Computed values

Si substituting for Al at the Σ5 (310)[001] symmetric tilt grain boundary in NiAl with the CsCl structure, on an Al site at a distance of 1.9 Å from the grain boundary plane, 1 solute atom per 0.78 nm² of boundary
functional: r²SCAN
remark: not checked against measurements
segregation energy from a substitutional site in bulk NiAl (negative if bound): -0.06 eV